Task: estimate the PBEsol result for Mo3Sb4Te2S6 (P-6m2).
Answer: density ρ 6.19 g/cm³ and D(EF) 0.32 per eV per atom

Q: What does r2SCAN+rVV10 give for BaPbF6 (P-1, triclinic)?
A: The density ρ is 6.44 g/cm³ and the E_coh per atom is 4.32 eV per atom.